Calculated properties

Formula  Space group  Theory  Result
Cu2 Ir1 Re2 Rh1 S8  No. 82  HSE06 hybrid DFT  Young modulus 164 GPa; shear modulus 63 GPa; bulk modulus of elasticity 136 GPa
intermetallic ScTi4Co3Pd12  No. 160  r2SCAN meta-GGA  Young modulus 214 GPa